Simulation summary

Compound; System; Functional; Remark; Ga 2p3/2 core-level shift with respect to the substrate line [eV]
pristine (010) facet of β-phase Ga2O3; "surface Ga atom (bonded to 3 O, and to F of the adsorbate; 0.1 Å above the adsorbate-free surface's top heavy atom) beside reacted MoF6 (split into F4Mo (on Ga and O) and 2 × F (on Ga)), coverage = 0.73/nm2"; HSE06 ΔSCF on r2SCAN+rVV10 geometries; "its lab check passed, but had no case like this; the surface is metastable, as it has a lower form; other products may be lower"; -0.50